Relaxed structures from a DFT study of atomic H adsorbed on Si-terminated tetragonal MoSi2(112) precovered with 5.6 I per nm²

They can include metastable forms and reference structures, such as a clean host or a free molecule. Learned potentials proposed many of the starting structures, and made any amorphous part.

A slab (HI7Mo24Si60), relaxed in rev-vdW-DF2 with the first 48 atoms held:
92
Lattice="12.8556 0 0 -3.222 9.6417 0 0 0 25" pbc="T T F"
Si 3.178 3.18 6
Si 9.606 3.18 6
Si -0.039 6.394 6
Si 6.389 6.394 6
Si 3.172 9.608 6
Si 9.6 9.608 6
Si 5.609 2.397 6.673
Si 12.036 2.397 6.673
Si 2.392 5.611 6.673
Si 8.82 5.611 6.673
Si -0.825 8.825 6.673
Si 5.603 8.825 6.673
Mo 1.581 1.583 7.321
Mo 8.009 1.583 7.321
Mo 4.793 4.797 7.321
Mo 11.22 4.797 7.321
Mo 1.576 8.011 7.321
Mo 8.004 8.011 7.321
Si 3.982 0.769 7.968
Si 10.41 0.769 7.968
Si 0.765 3.983 7.968
Si 7.193 3.983 7.968
Si 3.977 7.197 7.968
Si 10.404 7.197 7.968
Si 3.196 3.199 8.641
Si 9.624 3.199 8.641
Si -0.02 6.413 8.641
Si 6.407 6.413 8.641
Si 3.191 9.627 8.641
Si 9.619 9.627 8.641
Mo 5.597 2.385 9.289
Mo 12.024 2.385 9.289
Mo 2.38 5.599 9.289
Mo 8.808 5.599 9.289
Mo -0.836 8.813 9.289
Mo 5.591 8.813 9.289
Si 1.57 1.571 9.937
Si 7.997 1.571 9.937
Si 4.781 4.785 9.937
Si 11.209 4.785 9.937
Si 1.564 7.999 9.937
Si 7.992 7.999 9.937
Si 4 0.787 10.609
Si 10.428 0.787 10.609
Si 0.784 4.001 10.609
Si 7.212 4.001 10.609
Si 3.995 7.215 10.609
Si 10.423 7.215 10.609
Mo 3.199 3.198 11.24
Mo 9.612 3.196 11.24
Mo -0.037 6.412 11.263
Mo 6.406 6.398 11.251
Mo 3.205 9.625 11.268
Mo 9.618 9.607 11.254
Si 5.613 2.388 11.87
Si 12.004 2.396 11.894
Si 2.408 5.613 11.855
Si 8.759 5.669 11.865
Si -0.83 8.823 11.868
Si 5.622 8.829 11.881
Si 8.042 1.612 12.627
Si -1.492 4.746 12.591
Si 1.595 1.573 12.734
Si 4.768 4.771 12.71
Si 1.588 8.005 12.783
Si 8.001 8.01 12.772
Mo 4.013 0.791 13.111
Mo 0.835 4.004 13.125
Mo 4.001 7.207 13.121
Mo 10.444 0.795 13.177
Mo 7.197 3.979 13.191
Mo -2.394 7.258 13.233
Si 3.186 3.148 13.836
Si 6.322 6.448 13.795
Si 9.638 9.583 13.815
Si 0.015 6.346 13.855
Si 3.203 9.606 13.859
Si 9.489 4.867 13.986
Si -0.46 2.237 14.478
Si 5.595 2.404 14.483
Si 9.28 2.612 14.548
Si 2.489 5.616 14.461
Si -0.529 8.758 14.462
Si 5.703 8.785 14.513
H 6.803 5.102 14.668
I 9.626 6.549 15.932
I -0.071 2.198 16.939
I 5.114 2.586 16.933
I 2.469 5.732 16.944
I 8.911 2.657 17.014
I 5.876 8.348 16.979
I -0.402 8.805 16.951

A slab (HI7Mo24Si60), relaxed in rev-vdW-DF2 with the first 48 atoms held:
92
Lattice="12.8556 0 0 -3.222 9.6417 0 0 0 25" pbc="T T F"
Si 3.178 3.18 6
Si 9.606 3.18 6
Si -0.039 6.394 6
Si 6.389 6.394 6
Si 3.172 9.608 6
Si 9.6 9.608 6
Si 5.609 2.397 6.673
Si 12.036 2.397 6.673
Si 2.392 5.611 6.673
Si 8.82 5.611 6.673
Si -0.825 8.825 6.673
Si 5.603 8.825 6.673
Mo 1.581 1.583 7.321
Mo 8.009 1.583 7.321
Mo 4.793 4.797 7.321
Mo 11.22 4.797 7.321
Mo 1.576 8.011 7.321
Mo 8.004 8.011 7.321
Si 3.982 0.769 7.968
Si 10.41 0.769 7.968
Si 0.765 3.983 7.968
Si 7.193 3.983 7.968
Si 3.977 7.197 7.968
Si 10.404 7.197 7.968
Si 3.196 3.199 8.641
Si 9.624 3.199 8.641
Si -0.02 6.413 8.641
Si 6.407 6.413 8.641
Si 3.191 9.627 8.641
Si 9.619 9.627 8.641
Mo 5.597 2.385 9.289
Mo 12.024 2.385 9.289
Mo 2.38 5.599 9.289
Mo 8.808 5.599 9.289
Mo -0.836 8.813 9.289
Mo 5.591 8.813 9.289
Si 1.57 1.571 9.937
Si 7.997 1.571 9.937
Si 4.781 4.785 9.937
Si 11.209 4.785 9.937
Si 1.564 7.999 9.937
Si 7.992 7.999 9.937
Si 4 0.787 10.609
Si 10.428 0.787 10.609
Si 0.784 4.001 10.609
Si 7.212 4.001 10.609
Si 3.995 7.215 10.609
Si 10.423 7.215 10.609
Mo 9.611 3.193 11.237
Mo 6.406 6.389 11.25
Mo 3.176 3.206 11.266
Mo -0.026 6.391 11.282
Mo 3.2 9.624 11.267
Mo 9.619 9.616 11.273
Si 11.987 2.41 11.846
Si 5.617 2.386 11.867
Si 2.398 5.618 11.856
Si 8.763 5.663 11.859
Si -0.825 8.825 11.874
Si 5.62 8.819 11.864
Si 8.033 1.601 12.618
Si -1.484 4.748 12.607
Si 1.609 1.571 12.73
Si 4.79 4.776 12.678
Si 1.615 8.016 12.772
Si 7.997 7.991 12.77
Mo 4.019 0.794 13.117
Mo 4.023 7.213 13.109
Mo 10.423 0.782 13.158
Mo 7.199 3.975 13.2
Mo -2.389 7.241 13.223
Mo 0.837 4.022 13.272
Si 0.043 6.398 13.849
Si 6.343 6.434 13.798
Si 9.666 9.51 13.834
Si 3.247 3.135 13.85
Si 3.222 9.592 13.865
Si 9.485 4.855 13.984
Si -0.59 2.079 14.254
Si 2.725 5.537 14.448
Si 5.673 2.343 14.49
Si 9.279 2.602 14.534
Si -0.482 8.738 14.47
Si 5.742 8.752 14.503
H 6.792 5.081 14.683
I 9.678 6.505 15.944
I 0.21 3.43 16.183
I 2.707 5.903 16.93
I 5.285 2.528 16.957
I 9.164 2.601 17.041
I 5.993 8.334 16.972
I -0.547 8.952 16.966

A slab (HI7Mo24Si60), relaxed in rev-vdW-DF2 with the first 48 atoms held:
92
Lattice="12.8556 0 0 -3.222 9.6417 0 0 0 25" pbc="T T F"
Si 3.178 3.18 6
Si 9.606 3.18 6
Si -0.039 6.394 6
Si 6.389 6.394 6
Si 3.172 9.608 6
Si 9.6 9.608 6
Si 5.609 2.397 6.673
Si 12.036 2.397 6.673
Si 2.392 5.611 6.673
Si 8.82 5.611 6.673
Si -0.825 8.825 6.673
Si 5.603 8.825 6.673
Mo 1.581 1.583 7.321
Mo 8.009 1.583 7.321
Mo 4.793 4.797 7.321
Mo 11.22 4.797 7.321
Mo 1.576 8.011 7.321
Mo 8.004 8.011 7.321
Si 3.982 0.769 7.968
Si 10.41 0.769 7.968
Si 0.765 3.983 7.968
Si 7.193 3.983 7.968
Si 3.977 7.197 7.968
Si 10.404 7.197 7.968
Si 3.196 3.199 8.641
Si 9.624 3.199 8.641
Si -0.02 6.413 8.641
Si 6.407 6.413 8.641
Si 3.191 9.627 8.641
Si 9.619 9.627 8.641
Mo 5.597 2.385 9.289
Mo 12.024 2.385 9.289
Mo 2.38 5.599 9.289
Mo 8.808 5.599 9.289
Mo -0.836 8.813 9.289
Mo 5.591 8.813 9.289
Si 1.57 1.571 9.937
Si 7.997 1.571 9.937
Si 4.781 4.785 9.937
Si 11.209 4.785 9.937
Si 1.564 7.999 9.937
Si 7.992 7.999 9.937
Si 4 0.787 10.609
Si 10.428 0.787 10.609
Si 0.784 4.001 10.609
Si 7.212 4.001 10.609
Si 3.995 7.215 10.609
Si 10.423 7.215 10.609
Mo 3.187 9.625 11.247
Mo 3.2 3.196 11.262
Mo 9.611 3.206 11.268
Mo -0.012 6.404 11.294
Mo 6.407 6.389 11.261
Mo 9.617 9.63 11.254
Si 5.613 2.395 11.878
Si 12.046 2.41 11.868
Si 8.827 5.61 11.861
Si -0.816 8.842 11.866
Si 5.606 8.838 11.857
Si 2.381 5.599 11.978
Si 4.848 4.769 12.577
Si 1.573 1.588 12.696
Si 8.017 1.553 12.746
Si 1.623 8.038 12.708
Si 7.991 8.01 12.727
Si 11.211 4.795 12.772
Mo 4.022 0.824 13.137
Mo 10.437 0.796 13.123
Mo 4.065 7.216 13.14
Mo 10.389 7.241 13.112
Mo 0.776 3.94 13.179
Mo 7.232 4.014 13.207
Si 6.438 6.372 13.832
Si -0.177 6.728 13.808
Si 3.237 9.491 13.84
Si 9.57 9.584 13.837
Si 3.172 3.146 13.856
Si 9.632 3.147 13.858
Si 5.921 2.109 14.482
Si -0.76 2.324 14.48
Si 9.011 5.581 14.483
Si 5.899 8.71 14.47
Si -0.941 9.104 14.499
Si 3.545 5.381 14.701
H 6.555 3.717 14.843
I 0.667 5.348 15.744
I 6.185 1.658 16.934
I 12.042 2.162 16.989
I 9.033 5.499 16.974
I 6.082 8.679 16.95
I -0.867 8.974 16.995
I 4.271 5.07 17.075

A slab (HI7Mo24Si60), relaxed in rev-vdW-DF2 with the first 48 atoms held:
92
Lattice="12.8556 0 0 -3.222 9.6417 0 0 0 25" pbc="T T F"
Si 3.178 3.18 6
Si 9.606 3.18 6
Si -0.039 6.394 6
Si 6.389 6.394 6
Si 3.172 9.608 6
Si 9.6 9.608 6
Si 5.609 2.397 6.673
Si 12.036 2.397 6.673
Si 2.392 5.611 6.673
Si 8.82 5.611 6.673
Si -0.825 8.825 6.673
Si 5.603 8.825 6.673
Mo 1.581 1.583 7.321
Mo 8.009 1.583 7.321
Mo 4.793 4.797 7.321
Mo 11.22 4.797 7.321
Mo 1.576 8.011 7.321
Mo 8.004 8.011 7.321
Si 3.982 0.769 7.968
Si 10.41 0.769 7.968
Si 0.765 3.983 7.968
Si 7.193 3.983 7.968
Si 3.977 7.197 7.968
Si 10.404 7.197 7.968
Si 3.196 3.199 8.641
Si 9.624 3.199 8.641
Si -0.02 6.413 8.641
Si 6.407 6.413 8.641
Si 3.191 9.627 8.641
Si 9.619 9.627 8.641
Mo 5.597 2.385 9.289
Mo 12.024 2.385 9.289
Mo 2.38 5.599 9.289
Mo 8.808 5.599 9.289
Mo -0.836 8.813 9.289
Mo 5.591 8.813 9.289
Si 1.57 1.571 9.937
Si 7.997 1.571 9.937
Si 4.781 4.785 9.937
Si 11.209 4.785 9.937
Si 1.564 7.999 9.937
Si 7.992 7.999 9.937
Si 4 0.787 10.609
Si 10.428 0.787 10.609
Si 0.784 4.001 10.609
Si 7.212 4.001 10.609
Si 3.995 7.215 10.609
Si 10.423 7.215 10.609
Mo 9.603 9.631 11.234
Mo 3.179 3.192 11.266
Mo 9.626 3.179 11.272
Mo -0.017 6.39 11.265
Mo 6.419 6.416 11.251
Mo 3.197 9.625 11.252
Si 5.627 2.391 11.86
Si 11.969 2.442 11.878
Si 2.383 5.604 11.869
Si 8.84 5.616 11.867
Si -0.85 8.827 11.885
Si 5.603 8.83 11.871
Si 1.733 1.535 12.582
Si 8.037 8.051 12.61
Si 8.009 1.565 12.723
Si 4.799 4.786 12.739
Si 1.595 8.003 12.746
Si 11.245 4.804 12.791
Mo 4.048 0.781 13.139
Mo 7.205 4.007 13.105
Mo 4.014 7.205 13.105
Mo 10.432 7.228 13.143
Mo 0.836 4.031 13.246
Mo 10.423 0.731 13.263
Si 9.513 3.373 13.834
Si 6.421 6.338 13.817
Si 0.001 6.385 13.835
Si 3.263 3.134 13.855
Si 3.218 9.569 13.85
Si -0.126 1.642 14.005
Si 5.771 2.35 14.465
Si 2.691 5.553 14.45
Si 8.819 5.711 14.489
Si 5.715 8.605 14.481
Si -0.615 8.716 14.473
Si 9.295 9.014 14.531
I 9.806 1.884 15.87
I 0.373 3.237 16.001
H 8.96 8.892 15.993
I 2.696 5.788 16.947
I 5.728 2.416 16.967
I 8.979 5.617 16.985
I 5.754 8.278 16.991
I -0.61 8.827 16.976
